{"compound": "Zr2GaN", "space_group": "P6_3/mmc, hexagonal", "system": "point defect Pb_Zr, site fraction 1/16", "method": "r2SCAN", "electronic DOS in a window of about ±0.4 eV centered on the Fermi energy [states/eV per atom]": 0.382}
{"compound": "Cs2TeCl4Br2", "space_group": "I4/mmm", "system": "neutral Br vacancy, 36-atom cell, from the pure elements", "method": "MACE-MPA-0+D3(BJ) (machine-learned potential)", "defect formation energy [eV]": 1.83}
{"compound": "BaSrMg5Ag5", "space_group": "Pmmm, orthorhombic", "method": "SevenNet-0 (machine-learned potential)", "enthalpy of formation [eV atom⁻¹]": -0.25}
{"compound": "FeSi-type RuSi", "system": "point defect Ir_Ru, 12.5% Ir doping", "method": "HSE06", "calculated energy gap between occupied and unoccupied states [eV]": 0.000, "cell spin magnetic moment [μ_B]": 1, "highest spin moment of any atom [μ_B]": 0.182}
{"compound": "CaSbO4(110) surface", "space_group": "P-1, triclinic", "system": "11.4 Å thick", "method": "PBEsol", "electron affinity [eV]": 3.81}
{"compound": "Zr3Te2Se", "space_group": "R32, rhombohedral", "method": "optPBE-vdW", "bulk modulus [GPa]": 98}
{"compound": "Nb2WMoSi8", "space_group": "Cmm2", "system": "neutral Nb vacancy (site 1 of 2), 36-atom cell, from the pure elements", "method": "r2SCAN+SOC", "remark": "doubtful: it includes the strain energy of another functional's geometry", "defect formation energy [eV]": 4.40}
{"compound": "ordered Cd0.375Zn0.625Se0.5Te0.5", "space_group": "R3m, rhombohedral", "system": "point defect S_Se (site 4 of 4), site fraction 1/12", "method": "HSE06", "remark": "doubtful: it includes the strain energy of another functional's geometry", "substitution energy E_sub [eV]": 0.03}
{"compound": "Mg3In", "space_group": "P6_3/mmc, hexagonal", "system": "point defect Sn_In, site fraction 1/12", "method": "rVV10", "remark": "doubtful: it includes the strain energy of another functional's geometry", "substitution energy E_sub [eV]": -0.08}
{"compound": "Ta2PtPd4(100) surface", "space_group": "C2/m, monoclinic", "system": "13.3 Å thick", "method": "LDA", "electronic DOS in a window of about ±0.2 eV centered on the Fermi energy [states/eV per atom]": 0.626}
{"compound": "Hf3TaNb2C6", "space_group": "C2/m", "system": "(010) surface, 14.4 Å film", "method": "HSE06", "electron work function [eV]": 3.55}
{"compound": "KNaPdSe2", "space_group": "Cmc21", "system": "Al substituting for Pd, 1 in 6", "method": "PET-OMat-S (machine-learned potential)", "substitution energy E_sub [eV]": -0.26}